With r²SCAN+rVV10, we obtain for N2O adsorbed on bare Ir(111) (coverage 0.98 per nm², intact) (remark: at best metastable, as a reacted form is lower in r2SCAN+rVV10) a net Bader charge on the adsorbate of -0.66 e and a work function change on adsorption of 0.33 eV.

Calculations on CHCN adsorbed on the (111) facet of NiSi₂ with Si as the terminating layer with rev-vdW-DF2 yield a net Bader charge on the adsorbate of -1.40 e, a work function change on adsorption (one adsorbate per 1.15 nm²) of 0.02 eV and a highest harmonic wavenumber of the adsorbate of 3111 cm-1.

Calculations on MoF6 adsorbed on 4H-SiC(0001), with one H on each top Si atom (coverage 1.02 per nm², intact) with r²SCAN+rVV10 (remark: the gap nearly closes, so it's sensitive to the cell and method) yield a net Bader charge on the adsorbate of -0.07 e and a vacuum level shift on adsorption of 0.13 eV.

With r²SCAN+rVV10, we obtain for ZrCl₄ adsorbed on amine-functionalized monoclinic HfO₂(001) with bridging NH₂ and bridging OH at 3.8 and 3.8 per nm², respectively (molecular adsorption, coverage 0.95 nm⁻²) (remark: the surface is metastable, as it has a lower form) a net Bader charge on the adsorbate of -0.14 e and a vacuum level shift on adsorption of 1.42 eV.

With rev-vdW-DF2, we obtain for CHCHC(CCH)CHC/Ru(101̄5) a net Bader charge on the adsorbate of -1.52 e, a work function change on adsorption (one adsorbate per 1.35 nm²) of -0.23 eV and a highest harmonic wavenumber of the adsorbate of 3038 cm-1.

With r²SCAN+rVV10, we obtain for butanal adsorbed on β-Si3N4(0001) with 6.0 NH2 and 6.0 NH per nm² (molecular adsorption, coverage 0.67 nm⁻²) (remark: at best metastable, as a reacted form is lower in r2SCAN+rVV10) a net Bader charge on the adsorbate of -0.01 e and a vacuum level shift on adsorption of 0.07 eV.

Calculations on RhCl adsorbed on Rh(211) with rev-vdW-DF2 yield a net Bader charge on the adsorbate of -0.28 e, a work function change on adsorption (one adsorbate per 1.07 nm²) of -0.03 eV and a highest harmonic wavenumber of the adsorbate of 251 cm-1.

With rev-vdW-DF2, we obtain for CF2C(O)CCO adsorbed on Cu(111) a net Bader charge on the adsorbate of -0.76 e, a work function change on adsorption (one adsorbate per 0.9 nm²) of 0.89 eV and a highest harmonic wavenumber of the adsorbate of 2059 cm-1.

Calculations on MoO₂Cl₂ on Si(100)-(2×1) with each dimer atom capped by a single F (molecular adsorption, coverage 0.85 nm⁻²) with r²SCAN+rVV10 (remark: a bond of the surface opens; some Bader basins are ill defined) yield a net Bader charge on the adsorbate of -0.89 e.

Calculations on CHCHCHCHC on Si-terminated tetragonal MoSi₂(112) with rev-vdW-DF2 (remark: the surface itself rearranges) yield a net Bader charge on the adsorbate of -4.00 e, a work function change on adsorption (one adsorbate per 1.24 nm²) of -0.44 eV and a highest harmonic wavenumber of the adsorbate of 3008 cm-1.

Calculations on Ti(NH3)Cp2 adsorbed on N/Ti-terminated TiN(100) with rev-vdW-DF2 yield a net Bader charge on the adsorbate of 0.04 e, a work function change on adsorption (one adsorbate per 1.34 nm²) of -0.23 eV and a highest harmonic wavenumber of the adsorbate of 3435 cm-1.

With rev-vdW-DF2, we obtain for BBB/Mo(321) a net Bader charge on the adsorbate of -1.62 e, a work function change on adsorption (one adsorbate per 1.11 nm²) of 0.21 eV and a highest harmonic wavenumber of the adsorbate of 1017 cm-1.

Calculations on SnCl₄ on an unpassivated Ge(100) wafer surface, p(2×2) with buckled dimers (molecular adsorption, coverage 0.78 nm⁻²) with r²SCAN+rVV10 (remark: partly dissociated, with a bond stretched by over 18%; the gap nearly closes, so it's sensitive to the cell and method; at best metastable, as a reacted form is lower in r2SCAN+rVV10) yield a net Bader charge on the adsorbate of -1.14 e and a vacuum level shift on adsorption of 0.46 eV.

With r²SCAN+rVV10, we obtain for Zr(NEtMe)4 adsorbed on amorphous InGaZnO4 with 6.9 OH per nm² (molecular adsorption, coverage 0.43 nm⁻²) (remark: one small patch, and a learned potential made the glass; the surface is metastable, as it has a lower form; at best metastable, as a reacted form is lower in r2SCAN+rVV10) a net Bader charge on the adsorbate of 0.16 e and a vacuum level shift on adsorption of -0.24 eV.

With rev-vdW-DF2, we obtain for Mo(HCl)(NH₂)Cl₂ on β-Mo₂N(001) with both Mo and N atoms in the terminating layer (remark: some starts fell apart, so it may be short-lived) a net Bader charge on the adsorbate of -0.82 e, a work function change on adsorption (one adsorbate per 1.08 nm²) of -0.39 eV and a highest harmonic wavenumber of the adsorbate of 3410 cm-1.

Calculations on PH₃ on an otherwise clean Co(0001) surface (molecular adsorption, coverage 1.19 nm⁻²) with r²SCAN+rVV10 (remark: at best metastable, as a reacted form is lower in r2SCAN+rVV10) yield a net Bader charge on the adsorbate of -0.12 e, a work function change on adsorption of -0.69 eV and a magnitude of the adsorbate's Hirshfeld spin moment of 0.10 μB.

Calculations on CHNH₂ on Si-terminated tetragonal WSi₂(112) with rev-vdW-DF2 (remark: the surface itself rearranges) yield a net Bader charge on the adsorbate of -1.01 e, a work function change on adsorption (one adsorbate per 1.24 nm²) of -0.54 eV and a highest harmonic wavenumber of the adsorbate of 3460 cm-1.

With rev-vdW-DF2, we obtain for Hf(HI)NI adsorbed on Hf/N-terminated HfN(100) (remark: the program warned about an electronic state) a net Bader charge on the adsorbate of -0.82 e, a work function change on adsorption (one adsorbate per 1.03 nm²) of 1.20 eV and a highest harmonic wavenumber of the adsorbate of 1128 cm-1.

With r²SCAN+rVV10, we obtain for an otherwise bare In₀.₅Ga₀.₅As(110) slab with adsorbed ClSiMe3 (molecular adsorption, coverage 0.69 nm⁻²) (remark: the alloy is an ordered stand-in) a net Bader charge on the adsorbate of 0.01 e and a vacuum level shift on adsorption of -0.73 eV.

Calculations on SiH adsorbed on Si-terminated CoSi2(111) with rev-vdW-DF2 yield a net Bader charge on the adsorbate of 0.26 e, a work function change on adsorption (one adsorbate per 1.12 nm²) of -0.21 eV and a highest harmonic wavenumber of the adsorbate of 2113 cm-1.

With r²SCAN+rVV10, we obtain for HfCp(NMe2)3 adsorbed on AlN(0001), with NH2 on three in four of the top Al atoms and NH3 on the rest (coverage 1.00 per nm², intact) (remark: the slab has an unscreened polarization field) a net Bader charge on the adsorbate of -0.01 e and a vacuum level shift on adsorption of -0.03 eV.

With r²SCAN+rVV10, we obtain for AlMe2(OiPr) adsorbed on fluorinated α-Al2O3(0001), with 15.3 bridging F per nm² (coverage 0.73 per nm², intact) a net Bader charge on the adsorbate of 0.04 e and a vacuum level shift on adsorption of 0.05 eV.

With rev-vdW-DF2, we obtain for Rh(acac) adsorbed on Al/Rh-terminated RhAl(110) (acac: acetylacetonate) a net Bader charge on the adsorbate of -2.01 e, a work function change on adsorption (one adsorbate per 1.01 nm²) of -1.15 eV and a highest harmonic wavenumber of the adsorbate of 3050 cm-1.

With r²SCAN+rVV10, we obtain for OH/monolayer MoS₂, freestanding (molecular adsorption, coverage 0.72 nm⁻²) a net Bader charge on the adsorbate of -0.36 e, a vacuum level shift on adsorption of -0.12 eV and a magnitude of the adsorbate's Hirshfeld spin moment of 0.31 μB.

Calculations on W(CH₃)F₅/W(110) with rev-vdW-DF2 (remark: some starts fell apart, so it may be short-lived) yield a net Bader charge on the adsorbate of -1.53 e, a work function change on adsorption (one adsorbate per 1.14 nm²) of 0.71 eV and a highest harmonic wavenumber of the adsorbate of 3010 cm-1.

Calculations on cyclo[C(CH2CH3)(SiI2)CHCHCHCH] adsorbed on Ni/Si-terminated NiSi(010) (axes b < a < c) with rev-vdW-DF2 (remark: some starts fell apart, so it may be short-lived) yield a net Bader charge on the adsorbate of -1.18 e, a work function change on adsorption (one adsorbate per 1.73 nm²) of -0.62 eV and a highest harmonic wavenumber of the adsorbate of 3080 cm-1.

With r²SCAN+rVV10, we obtain for aniline adsorbed on Si0.5Ge0.5(100), with OH on each dimer's Si and H on its Ge, on alternate sides of the row (molecular adsorption, coverage 0.82 nm⁻²) (remark: one random arrangement of the alloy) a net Bader charge on the adsorbate of 0.06 e and a vacuum level shift on adsorption of -0.18 eV.

With rev-vdW-DF2, we obtain for CH2N adsorbed on Al-terminated Al3Ti(110) a net Bader charge on the adsorbate of -1.68 e, a work function change on adsorption (one adsorbate per 1.4 nm²) of -0.18 eV and a highest harmonic wavenumber of the adsorbate of 3008 cm-1.

Calculations on CH₄ over fluorinated rutile SnO₂(110) bearing F at 4.7 nm⁻² in terminal and 4.7 nm⁻² in bridging sites (molecular adsorption, coverage 0.78 nm⁻²) with r²SCAN+rVV10 yield a net Bader charge on the adsorbate of 0.02 e and a vacuum level shift on adsorption of -0.09 eV.

With rev-vdW-DF2, we obtain for Ru(acac)2(CO) adsorbed on Ru/Si-terminated CsCl-type RuSi(110) (acac: acetylacetonate) a net Bader charge on the adsorbate of -0.44 e, a work function change on adsorption (one adsorbate per 1.7 nm²) of -1.00 eV and a highest harmonic wavenumber of the adsorbate of 3111 cm-1.

With rev-vdW-DF2, we obtain for CH₂C adspecies on the Al termination of CuAl₂(001) (theta phase) a net Bader charge on the adsorbate of -1.79 e, a work function change on adsorption (one adsorbate per 1.46 nm²) of -0.06 eV and a highest harmonic wavenumber of the adsorbate of 3014 cm-1.

With rev-vdW-DF2, we obtain for SiHI* on the Ni-terminated δ-Ni₂Si(100) surface (axes b < a < c) a net Bader charge on the adsorbate of 0.26 e, a work function change on adsorption (one adsorbate per 1.05 nm²) of -0.08 eV and a highest harmonic wavenumber of the adsorbate of 2065 cm-1.